Computed values

We ran r2SCAN meta-GGA on CrFeNi2 (P4/mmm) and found that its atomic volume is 11 A^3/atom. We ran r2SCAN meta-GGA on ZnNi12Ge3 (P4/mmm) and found that its first-neighbor distance r(Ni–Ge) is 2.47 Å, its nearest-neighbour spacing d(Ni–Ni) is 2.48 Å and its first-neighbor distance r(Ni–Zn) is 2.50 Å. When Zn6Rh5Mn (Immm) is calculated with r2SCAN meta-GGA, the atomic volume is 13 A^3/atom. When YbKRb2F6 (P21/c) is calculated with r2SCAN meta-GGA, the site-resolved magnetic moment (Yb) is 0.96 μ_B. We ran r2SCAN meta-GGA on Au3Cu4Pd2 (C2/m) and found that its Pd 4d orbital occupancy per atom is 9.5, its occupied Pd 4d band center relative to the Fermi level is -2.62 eV, its Cu 3d orbital occupancy per atom is 9.8, its occupied Cu 3d band center relative to the Fermi level is -2.38 eV, its Au 5d orbital occupancy per atom is 9.7 and its occupied Au 5d band center relative to the Fermi level is -4.70 eV. When Ba2YPdO6 (Fm-3m) is calculated with r2SCAN meta-GGA, the atomic volume is 15 A^3/atom. When ZrNi2Sn2 (P4/nmm) is calculated with r2SCAN meta-GGA, the formation energy from the elements is -0.2 eV per atom. When BiGeSbO6 (P312) is calculated with r2SCAN shifted to the HSE06 gap+SOC, the ordinary refractive index at 589 nm is 2.21 and the refractive index at 589 nm for light polarized along c is 2.23. When SrZrP2O8 (C2/m) is calculated with r2SCAN meta-GGA, the ∂Eg/∂p is 21.3 meV/GPa, the calculated derivative of the band gap with respect to ln V is -1.22 eV, the calculated hydrostatic deformation potential of the lowest direct gap (dE/d ln V) is -1.22 eV and the bulk modulus under hydrostatic loading is 57.6 GPa. We ran r2SCAN+rVV10 on PaRbBr5 (C2/c) and found that its total magnetic moment per atom is 0.0 μB per atom. When In3AgY4 (P4/mmm) is calculated with r2SCAN meta-GGA, the abs. cross section per particle volume (small sphere in water, 400–700 nm) is 17 μm²/μm³ and the abs. cross section per particle volume (small sphere in water, 700–1350 nm) is 4.7 μm²/μm³. We ran r2SCAN+U on CuCo(SO4)2 (P21/c) and found that its electron effective mass m* is 10.00 m_e.